Simulation summary

[OFR2] rhombohedral NiMn2TiO6 (R3): total magnetic moment per atom = 0.40 Bohr magnetons per atom
[LDA] tetragonal AuSn5Sb4 (I4/mmm): calculated VBM–CBM gap = 0.00 eV
[r2SCAN] L12 Pt3Sn (Pm-3m), uniaxial [111] strain of +1%: unit cell dimension a = 4.030 Å, mass per unit volume = 17.87 g/cm3, mean nearest-neighbor separation = 2.837 Å, shortest Pt nearest-neighbour distance = 2.837 Å, longest center-to-vertex distance in the Pt coordination polyhedron = 2.862 Å, mean lateral strain ε_lat = -0.342 % [measured: unstrained Pt3Sn (cP4, Pm-3m): a = 3.99 Å]
[HSE06] orthorhombic BaSnBi2 (Cmcm) (remark: doubtful: it includes the strain energy of another functional's geometry): E_f = -0.45 eV/atom